Simulation summary

We ran r²SCAN+D3(BJ) on HfZr2SnSe8 (Cm) and found that its E_f is -1.27 eV atom⁻¹. We ran PBEsol on NaH6SO6F (R3) and found that its E_f is -1.24 eV atom⁻¹.